DFT results

TASK gives SbTaO<sub>4</sub> (space group Pnc2, no. 30) a CBM effective mass of 2.22 m₀.
DFT (r2SCAN) gives PbCaC<sub>4</sub>N<sub>4</sub>S<sub>4</sub> (space group C2, no. 5) a CBM effective mass of 0.91 m₀.
r2SCAN+D3(BJ) gives Zn<sub>2</sub>HgCdTe<sub>4</sub> (space group I-4, no. 82) a CBM effective mass of 0.08 m₀.
DFT (PBEsol) predicts that CaSb<sub>2</sub>HfO<sub>6</sub> (space group R3, no. 146) has a CBM effective mass of 0.75 m₀.
DFT-LDA gives Sr<sub>3</sub>BaCl<sub>4</sub>I<sub>4</sub> (space group I4mm, no. 107) (remark: doubtful) a CBM effective mass of 0.64 m₀.
DFT (PBEsol) predicts that SnMgPAs (space group I2<sub>1</sub>2<sub>1</sub>2<sub>1</sub>, no. 24) has a CBM effective mass of 0.09 m₀.
DFT (PBEsol) gives Cs4ZnAsP (space group R3m, No. 160) a CBM effective mass of 0.28 m₀.
r2SCAN+D4 gives Cs6OTe2 (space group P-3m1) a CBM effective mass of 0.39 m₀.